Computed values

crystal  symmetry  method  result
BaCaZn  No. 107  r²SCAN  Re εr at 633 nm wavelength -8.0; absorptive part ε2 of the complex permittivity for 633 nm light 13
Mg₂IrSn  No. 194  r²SCAN  mean net atomic charge of Mg from Bader analysis 1.55 e; mean net atomic charge of Ir from Bader analysis -3.02 e; mean net atomic charge of Sn from Bader analysis -0.08 e